Within r2SCAN on HSE06 geometries, Ir on Zr's site in monoclinic ZrO2 [P21/c] (charge -2, spin 1/2, about C1 symmetry, nucleus: Zr with 7 O at 2.05 to 2.22 Å, 3.58 Å from the atom with the most spin) (remark: hardly checked against measurements for such a metal; this charge is never the stable one; the isotropic part lacks core polarization; in a test radical the isotropic part was over 25% off the all-electron value) is found to have a Zr-91 spin-dipolar hyperfine constant A_dip (A∥ = A_iso + 2A_dip) of -0.91 MHz.
Within r²SCAN, one additional O atom incorporated in an amorphous Mo36Si18N46 matrix (mean over cells, without zero-point energy) (remark: not checked against measurements; the glass itself settled at a saddle, which makes this unsure; for H in metallic glasses such barriers are mostly above the measured ones; a learned potential made the glass) is found to have an activation energy for permeation per atom relative to triplet O2 gas of -0.44 eV.
Within ωB97X-D3(BJ), the homogeneous gas-phase protolytic reaction between Ti(CH3O)2F2 and CH3OH producing Ti(CH3O)3F and HF is found to have a ΔS‡ (298 K, 1 bar, singlet path, vs. separated reactants) of -181.0 J/(mol K) and a ΔZPE‡ (singlet, relative to separated reactants) of -2.5 kJ/mol.
Within harmonic transition-state theory on r2SCAN+rVV10//rev-vdW-DF2, the surface step Si2Cl6* → SiCl2SiCl3* + Cl* on the Ni termination of δ-Ni2Si(100) (cell axes b < a < c) covered beforehand with 1.9 CH2CHCH2 per nm² (1.05 nm² cell) (remark: the same calculation in rev-vdW-DF2 missed its lab check on clean surfaces' barriers; the saddle is mainly another motion than the bond's breaking; may be too fast, as any rise to the separated fragments isn't counted) is found to have a log10 of the forward rate constant in s⁻¹ at 200 °C of 9.4, a log10 of the forward rate constant in s⁻¹ at 300 °C of 9.9 and a log10 of the forward rate constant in s⁻¹ at 400 °C of 10.3.
The reaction Si-O + HCl → Si-Cl + H-O of one molecule with one Si-O bond in a-SiO_x with x = 1.5 (simulation cell: Si44O66) (at one 1.63 Å bond picked as typical, with the attacked Si bonded to 3 O and 1 Si, and the leaving O to 2 Si at an angle of 146° to the bond) was studied in rev-vdW-DF2 on r2SCAN+rVV10 geometries (remark: the same calculation in r2SCAN+rVV10 missed its lab check on reaction energies; the glass is a bond-switching model; the attacked bond doesn't fully break), where its reaction energy ΔE referenced to the isolated molecule and the bare glass, negative if favorable equals 1.03 eV.
Within optB88-vdW//rev-vdW-DF2, TiF4(g) + 2 Si2Cl6(g) + 6 H2(g) → TiSi2(s) + 2 SiF2(g) + 12 HCl(g) (remark: this method missed its lab check, putting depositions too far uphill) is found to have a reaction energy from total electronic energies of 11.73 eV, a Gibbs free energy change at 200 °C for gaseous reactants and products each at 1 bar of 7.85 eV, a Gibbs free energy change at 300 °C for gaseous reactants and products each at 1 bar of 7.07 eV and a Gibbs free energy change at 400 °C for gaseous reactants and products each at 1 bar of 6.30 eV.
Within PBEsol ΔSCF on r2SCAN+rVV10 geometries, a C atom (in C10H24N3W; bonded to 3 H and C; one of 6 alike) of reacted W(NtBu)2(NMe2)2 (split into C10H24N3W (on Al and N) and C2H6N (on Al)) on clean (10-10) surface of AlN (coverage 0.59 per nm²) (remark: not checked against measurements; other products may be lower) is found to have a core-level C 1s binding-energy shift (relative to C bonded to 3 H and C in gaseous W(NtBu)2(NMe2)2) of 0.14 eV.
A Fe-on-Si substitution in zinc-blende SiGe (an ordered alloy, charge -2, spin 2, about Td symmetry, nucleus: Ge with 4 Si at 2.39 to 2.40 Å, 6.06 Å from the atom with the most spin, mean of 12 alike) was studied in HSE06 (remark: the isotropic part lacks core polarization), where its isotropic component of the germanium-73 hyperfine tensor equals -0.64 MHz and its ⁷³Ge axial hyperfine parameter b (defined by A∥ = a + 2b) equals -0.24 MHz.
An Ag-on-Cd substitution adjacent to a P-on-Te substitution in zinc-blende CdTe [No. 216] (charge +2, Cs symmetry, local vibrational mode: the 3rd highest of 4) was studied in PBEsol at r2SCAN's lattice (remark: the structure may be metastable in r2SCAN), where its harmonic wavenumber for a supercell of 64 lattice sites with single-k-point sampling equals 245 1/cm.
The etch step *TiI2 + *I → TiI3(g) (the Ti is an adatom, and takes I from the terrace) on Ti(0001) with 3.4 I/nm² on the terrace (1.19 nm² cell) was studied in rev-vdW-DF2//r2SCAN+rVV10 (remark: not checked against measurements; its electronic state is in doubt; r2SCAN+rVV10's magnetism here may be an artefact; the product is barely a minimum; the saddle may be that of another motion), where its transition-state energy relative to the adsorbed products equals 0.01 eV.
Within PBEsol, the O adatom on the (100) surface of cubic TiN [No. 225] (unreconstructed, with the step along [010], on the vicinal (501) surface with terraces 10.5 Å wide, one O per 8.4 Å of step, with O in the terrace's middle, bonded to 1 Ti of the terrace) (remark: converged only to about 0.04 eV) is found to have a WF shift vs. the pristine surface of 1.08 eV.
The reaction Ga-O-H* + AlMe3 → Ga-O-AlMe2* + CH4 (next cycle's ligand exchange; following O-H* + GaMe3 → O-GaMe2* + CH4 and then O-GaMe2* + H2O → O-GaMe(OH)* + CH4 and then O-GaMe(OH)* + H2O → O-Ga(OH)2* + CH4; the grafted Ga is bonded to one O and one OH of the surface) on low-cristobalite SiO2(101) carrying 4.9 single (Q³) SiOH groups per 100 Å² (1.63 nm² cell) was studied in transition-state theory on HSE06-D3(BJ)//r2SCAN+rVV10 (remark: r2SCAN+rVV10 missed its lab check on barriers; the starting surface has a lower form), where its lg(r/s⁻¹) per vacant site for reaction from the gas phase at 400 °C and 1 Torr equals 4.3, its base-10 log of the elementary-step rate constant, in s⁻¹, from the adsorbed initial state at 100 °C equals 3.6, its base-10 log of the elementary-step rate constant, in s⁻¹, from the adsorbed initial state at 200 °C equals 5.6, its base-10 log of the elementary-step rate constant, in s⁻¹, from the adsorbed initial state at 300 °C equals 6.9 and its base-10 log of the elementary-step rate constant, in s⁻¹, from the adsorbed initial state at 400 °C equals 7.8.